Calculations on a (100)-oriented tetragonal Al3PAs2 surface (I-4m2) (film thickness 7.9 Å) with RPBE (remark: doubtful: it includes the strain energy of another functional's geometry) yield a specific surface energy of 0.70 J/m^2.

Calculations on a (111)-oriented fluorite-type CoSi2 surface (Fm-3m) (film thickness 9.2 Å) with PBE (remark: doubtful: it includes the strain energy of another functional's geometry) yield a specific surface energy of 1.56 J/m^2.

Calculations on the (001) surface of WMo2 (Fmmm) (19.9 Å film) with PET-OMat-S (machine-learned potential) yield a specific surface energy of 2.80 J/m^2.

With PBEsol, we obtain for the (11-20) surface of BaTlSiH (P3m1) (6.8 Å film) a specific surface energy of 0.74 J/m^2.

With LDA, we obtain for a (100)-oriented orthorhombic WHfO4 surface (Cmmm) (film thickness 13.5 Å) (remark: doubtful: it includes the strain energy of another functional's geometry) a specific surface energy of 1.25 J/m^2.

When NbC (Fm-3m) is measured, the mean surface energy is 2.35 J/m². Calculations on a (10-10)-oriented hexagonal NbC surface (P63/mmc) (film thickness 12.8 Å) with LDA (remark: doubtful: it includes the strain energy of another functional's geometry) yield a specific surface energy of 2.41 J/m^2.

With vdW-DF2, we obtain for a (10-11)-oriented ilmenite-type NbLiO3 surface (R-3) (film thickness 4.3 Å) (remark: doubtful: it includes the strain energy of another functional's geometry) a specific surface energy of 0.90 J/m^2.

With LDA, we obtain for a (11-20)-oriented trigonal GaIn2As3 surface (P3m1) (film thickness 4.2 Å) (remark: doubtful: it includes the strain energy of another functional's geometry) a specific surface energy of 0.54 J/m^2.

With PET-OMat-S (machine-learned potential), we obtain for a (0001)-oriented hexagonal GdCl3 surface (P63/m) (film thickness 4.0 Å) a specific surface energy of 0.00 J/m^2.

Calculations on a (100)-oriented tetragonal WGeSi surface (I4mm) (film thickness 4.9 Å) with optB86b-vdW (remark: doubtful: it includes the strain energy of another functional's geometry) yield a specific surface energy of 2.39 J/m^2.

With MACE-MPA-0 (machine-learned potential), we obtain for a (11-20)-oriented rhombohedral AlCo surface (R-3m) (film thickness 8.0 Å) a specific surface energy of 1.83 J/m^2.

Calculations on a (11-20)-oriented rhombohedral InAlAsBi surface (R3m) (film thickness 20.1 Å) with PET-OMAD-S (machine-learned potential) yield a specific surface energy of 0.44 J/m^2.

With PBE+rVV10L, we obtain for the (001) surface of Co2P (Pnma) (9.8 Å film) (remark: doubtful: it includes the strain energy of another functional's geometry) a specific surface energy of 2.35 J/m^2.

Calculations on a (10-10)-oriented hexagonal CdSe surface (film thickness 14.9 Å) with PET-MAD-S 1.6 (machine-learned potential) yield a specific surface energy of 0.33 J/m^2.

Experiment gives the (110) surface of GaAs (F-43m) a surface energy of 0.86 J/m² (zinc-blende, (110) face). Calculations on a (110)-oriented GaAs surface (film thickness 12.2 Å) with PBE yield a specific surface energy of 0.57 J/m^2.

With r2SCAN, we obtain for a (100)-oriented monoclinic ordered TiSi0.5Ge0.5 surface (C2/m) (film thickness 8.7 Å) (remark: doubtful: it includes the strain energy of another functional's geometry) a specific surface energy of 1.04 J/m^2.

With PBE, we obtain for the (100) surface of Ti4O5 (I4/m) (6.6 Å film) a specific surface energy of 1.25 J/m^2.

With PBEsol, we obtain for a (11-20)-oriented delafossite CoPdO2 surface (film thickness 5.6 Å) a specific surface energy of 1.73 J/m^2.

Calculations on a (111)-oriented cubic AgTi3 surface (Pm-3m) (film thickness 7.0 Å) with EAM (force field) yield a specific surface energy of 1.20 J/m^2.

With PW91, we obtain for a (100)-oriented monoclinic W4Ti surface (C2/m) (film thickness 12.8 Å) a specific surface energy of 3.46 J/m^2.

Experimentally, TiO2 (rutile, P42/mnm) has a mean surface energy of 2.2 J/m² (anhydrous surface). Calculations on a (001)-oriented rutile TiO2 surface (film thickness 7.4 Å) with PW91 (remark: doubtful: it includes the strain energy of another functional's geometry) yield a specific surface energy of 1.58 J/m^2.

Calculations on a (100)-oriented tetragonal YC2 surface (I4/mmm) (film thickness 7.2 Å) with r2SCAN yield a specific surface energy of 1.38 J/m^2.

With SevenNet-l3i5 (machine-learned potential), we obtain for a (001)-oriented rock salt HfN surface (film thickness 13.5 Å) a specific surface energy of 1.40 J/m^2.

With LDA+U, we obtain for a (100)-oriented monoclinic ordered Hf0.5Ti0.5O2 surface (C2) (film thickness 9.7 Å) (remark: doubtful: it includes the strain energy of another functional's geometry) a specific surface energy of 1.28 J/m^2.